The reaction Ge-Se + HBr → Ge-Br + H-Se of one molecule with one Ge-Se bond in GeSe₂ glass (at one 2.44 Å bond picked for a low product, with the attacked Ge bonded to 2 Se, and the leaving Se to 2 Ge at an angle of 94° to the bond, with the molecule beside it, before it reacts) was studied in r2SCAN+rVV10 (remark: a learned potential made the glass), where its distance of the departing selenium atom from the attacked germanium atom equals 2.50 Å, its distance between the attacked Ge and the Br of the molecule equals 4.50 Å, its distance between the attacking molecule's bromine and the transferring hydrogen equals 1.51 Å and its d(Se_leaving–H_transferred) equals 2.01 Å.

The reaction Ge-Se + HF → Ge-F + H-Se of one molecule with one Ge-Se bond in GeSe glass (at one 2.4 Å bond picked as typical, with the attacked Ge bonded to 2 Se and 2 Ge, and the leaving Se to 2 Ge at an angle of 96° to the bond, in the product) was studied in r2SCAN+rVV10 (remark: a learned potential made the glass; the attacked bond doesn't fully break), where its distance of the departing selenium atom from the attacked germanium atom equals 2.62 Å, its distance between the attacked Ge and the F of the molecule equals 1.86 Å, its distance between the attacking molecule's fluorine and the transferring hydrogen equals 4.01 Å and its d(Se_leaving–H_transferred) equals 1.55 Å.